Calculated properties

Mo2CrTiN4 (P-3m1) | HSE06 | min. optical phonon freq. at Γ (imag. as negative) 138.1 1/cm
C6H4S4 (No. 14), under 1.5 GPa pressure | rVV10 | calculated smallest valence-to-conduction band gap at the same k-point 1.076 eV